Computed values

formula  space group  case  method  remark  result  expt.
AlZn3La  I4mm, no. 107  -  HLE17  -  near-Fermi-level density of states (DOS, window half-width ≈ 0.2 eV) 0.650 states/eV per atom  -
Sn2VS3Te3  P3m1  -  r²SCAN+rVV10  -  ΔE_f -0.42 eV atom⁻¹  -
Zr4Si4Te2SeS  I4mm, no. 107  -  HSE06 hybrid DFT  -  calculated energy band gap 0.00 eV  -
Ge8SiC7  P3m1, no. 156  (0001) in-plane biaxial strain of +1.6%  r2SCAN meta-GGA  -  calculated energy band gap 0.00 eV  -
PdCrP  P-62m, no. 189  magnetic moments in a 120° arrangement  HSE06 hybrid DFT  -  calculated energy band gap 0.00 eV  -
Ga3Hf2Si  Fddd, no. 70  -  SevenNet-0 (machine-learned potential)  -  ΔE_f -0.39 eV atom⁻¹  -
NiRh4Sr2Sb3  P-4m2, no. 115  -  r2SCAN meta-GGA  -  magnetization M 0.11 μB/atom  -
FrCrS2  R-3m  spins tetrahedral  BLYP+U  -  magnetization M 0.00 μB/atom  -
RhMoNb6  Pmmm, no. 47  -  optB88-vdW  doubtful: the k-mesh, or the interpolation on it, may be too coarse  near-Fermi-level density of states (DOS, window half-width ≈ 0.2 eV) 0.656 states/eV per atom  -
ZnGaInO4  R3m, no. 160  sheared by +1.5% between the [11-20] and [1-100] axes  r2SCAN meta-GGA  -  total energy per atom referenced to zero strain 0.479 meV/atom; shear component of the stress tensor 0.869 GPa  -
Hg2Mg2S3Se  Cmm2, no. 35  lattice fixed to that of Mg2Cd2S3Se  HSE06 hybrid DFT  -  calculated direct gap E_g,dir 1.882 eV  -
VTiO4  P-421m, no. 113  -  HSE06 hybrid DFT  -  maximum site-projected spin moment 0.981 μ_B  -
Y8C2BiPb3  Amm2, no. 38  (001) in-plane biaxial strain of +1.6%  r²SCAN+rVV10  -  near-Fermi-level density of states (DOS, window half-width ≈ 0.4 eV) 0.422 states/eV per atom  -
AsCl5  P63/mmc, no. 194  lattice fixed to that of SbCl5  r²SCAN+D3(BJ)  doubtful  hole effective mass (harmonic mean over directions) 4.427 m0  -
cubic perovskite TaLiO3  -  -  B3LYP  -  calculated energy band gap 4.10 eV  TaLiO3 (R3c): band gap = 4.7 eV
ZnPdZrMg  F-43m, no. 216  -  r2SCAN meta-GGA  -  near-Fermi-level density of states (DOS, window half-width ≈ 0.2 eV) 0.476 states/eV per atom; Fermi velocity averaged over the Fermi surface 4.207 10⁵ m/s  -